KTlCl<sub>2</sub> in P4/mmm, No. 123 by SevenNet-l3i5 (machine-learned potential) => mixing energy relative to KCl and TlCl in the Fm-3m structure -8.813 meV per atom